1. alpha-nitrate of potash: PBE+D3 electronic permittivity 2.11